PBEsol+D3(BJ) gives cubic Laves phase Ir2Sc a Poisson's ratio (Hill average) of 0.294, a longitudinal speed of sound in a polycrystal of 5.295 km/s, a transverse speed of sound in a polycrystal of 2.858 km/s and an elastic Debye temperature of 377.2 K.
r2SCAN predicts that OsTiSr2O6 [Fm-3m, no. 225] has a Poisson's ratio (Hill average) of 0.288, a longitudinal speed of sound in a polycrystal of 6.872 km/s, a transverse speed of sound in a polycrystal of 3.749 km/s and an elastic Debye temperature of 542.8 K.